Calculated properties

amorphous WO3 with 4.1 OH per nm² (a model of tungsten's native oxide), reaction O-[C5H13O2Si]* + MoO2Cl2 → O-MoOCl2(O[C5H13O2Si])* at a full inhibitor layer of trimethoxy(propyl)silane (bound by Si(nPr)(OMe)3 + H* → SiC5H13O2* + CH4O; 2.0 per nm²), less one molecule per cell,, 1.46 nm² cell, gas at 10 Pa by transition-state theory on HSE06-D3(BJ)//r²SCAN+rVV10 (remark: not checked against measurements; from a constrained structure, not a true saddle; one patch of a glass that a learned potential made; with estimated vibrations) → log10 of the rate constant from the adsorbed state in s⁻¹ at 400 °C -0.8
a-SiO2 with an OH site density of 4.1 sites/nm², reaction Mo(MeCp)(CO)2(NO) → Mo(MeCp)(CO)(NO)* + CO (Mo(MeCp)(CO)2(NO) = dicarbonyl(methylcyclopentadienyl)(nitrosyl)molybdenum) at a full inhibitor layer of acetic acid (bound by AcOH + OH* → C2H3O2* + H2O; 3.4 per nm²), less one molecule per cell,, lateral cell area 1.45 nm², under 10 Pa of gas by transition-state theory on ωB97M-V//r²SCAN+rVV10 (remark: not checked against measurements; an unconfirmed saddle; one patch of a glass that a learned potential made; the slab has a lower form; with estimated vibrations) → log10 of the rate constant from the adsorbed state in s⁻¹ at 250 °C -4.3
(001)-oriented monoclinic HfO2 with an aminated surface of 3.8 NH2 bridges and 3.8 OH bridges per nm², reaction MoO2Cl2 → MoO2Cl(H)* + Cl* (addition of the surface's O-H to its oxo ligand, with what it took from the surface in brackets, in which further bonds part too), lateral cell area 1.06 nm², under 10 Pa of gas by transition-state theory on optB88-vdW//r²SCAN+rVV10 (remark: r2SCAN+rVV10 missed its lab check on sticking probabilities; a lower path may exist; the saddle may be that of another motion; the slab has a lower form; with estimated vibrations) → log10 of the rate constant from the adsorbed state in s⁻¹ at 250 °C 2.6
Co native oxide surface model: wurtzite CoO(0001), 5.7 OH/nm², all bridging, reaction O-H* + HfCp(NMe2)3 → O-Hf(NMe2)3* + CpH (HfCp(NMe2)3 = (cyclopentadienyl)tris(dimethylamido)hafnium), lateral cell area 1.40 nm², under 10 Pa of gas by transition-state theory on rev-vdW-DF2//r²SCAN+rVV10 (remark: this method missed its lab check on sticking probabilities; a higher saddle may lie on the way; a lower path may exist; includes a rearrangement of the surface; this method nearly closes the oxide's gap; with estimated vibrations) → log10 of the rate constant from the adsorbed state in s⁻¹ at 250 °C 5.1
clean Cu(111), reaction CoCp(CO)2 → Co(C5H5)(CO)* + CO* (CoCp(CO)2 = dicarbonyl(cyclopentadienyl)cobalt) at a full inhibitor layer of aniline (bound by aniline → C6H6N* + ½ H2; 5.4 per nm²), less one molecule per cell,, lateral cell area 1.48 nm², under 10 Pa of gas by transition-state theory on rev-vdW-DF2//r²SCAN+rVV10 (remark: not checked against measurements; from a constrained structure, not a true saddle; the top may be a constrained point on the way into the layer; with estimated vibrations) → log10 of the rate constant from the adsorbed state in s⁻¹ at 250 °C -13.4
Si(100)-2×1 fully covered by H–Si–Si–NH2 dimers with the same orientation along the row, reaction Si-H* + HfCl4 → Si-HfCl3* + HCl, lateral cell area 1.18 nm², under 10 Pa of gas by transition-state theory on HSE06-D3(BJ)//r²SCAN+rVV10 (remark: r2SCAN+rVV10 missed its lab check on sticking probabilities; with estimated vibrations) → log10 of the rate constant from the adsorbed state in s⁻¹ at 250 °C -7.0
clean TiN(100) surface, reaction Hf(MeCp)2Me2 → Hf(MeCp)Me2* + MeCp* (Hf(MeCp)2Me2 = dimethylbis(methylcyclopentadienyl)hafnium), lateral cell area 1.78 nm², under 10 Pa of gas by transition-state theory on optB88-vdW//r²SCAN+rVV10 (remark: r2SCAN+rVV10 missed its lab check on sticking probabilities; with estimated vibrations) → log10 of the rate constant from the adsorbed state in s⁻¹ at 250 °C -0.9
bare Ru(0001), reaction HfCp2Me2 → C12H15Hf* + H* (by C-H scission; HfCp2Me2 = bis(cyclopentadienyl)dimethylhafnium) at a full inhibitor layer of acetic acid (bound by AcOH → C2H3O2* + ½ H2; 7.6 per nm²), less one molecule per cell,, 1.57 nm² cell, gas at 10 Pa by transition-state theory on rev-vdW-DF2//r²SCAN+rVV10 (remark: not checked against measurements; a higher saddle may lie on the way; from a constrained structure, not a true saddle; the inhibitors move aside, over an unknown barrier; with estimated vibrations) → log10 of the rate constant from the adsorbed state in s⁻¹ at 250 °C -16.4